{"formula": "ruthenium adatom on platinum (100)", "xc": "r2SCAN+rVV10", "remark": "this method missed its lab check on barriers", "lowest-barrier direction's hop activation energy [eV]": 1.288, "adatom–surface atom exchange barrier, E_ex [eV]": 0.398}
{"formula": "[AsO₂(HO₂)(OH)]⁻(aq)", "case": "tetrahedral, singlet, ligand bound by 1 O, protonated at O; ligand, in any protonation state: peroxide", "xc": "B3LYP-D4/C-PCM with no outer waters", "length of the O–H bond to the most positive H atom [Å]": 0.976, "ZPVE [kJ/mol]": 94.4, "As coordination number": 4}
{"formula": "Sc adatom on the mixed Al–Sc termination of L1_2-type Al₃Sc(111)", "case": "ideal cut", "xc": "DFT (r2SCAN)", "remark": "this method missed its lab check on pure metals' adatoms", "hopping barrier [eV]": 0.53, "diffusion activation energy including the defect formation energy, for the stoichiometric crystal at 300 °C [eV]": 2.15}
{"formula": "α-Al₂O₃", "sg": "R3̄c, no. 167", "case": "nitrogen at the oxygen position paired with nitrogen at the oxygen position, charge -1, spin 1/2, about C1 symmetry, nucleus: Al with 2 N at 1.84 to 1.99 Å and 4 O at 1.87 to 2.09 Å, 1.99 Å from the atom with the most spin", "xc": "hybrid DFT (HSE06)", "remark": "the isotropic part lacks core polarization", "²⁷Al isotropic hyperfine coupling constant [MHz]": -31.0, "b(²⁷Al) = (A_∥ − A_iso)/2 [MHz]": 2.41}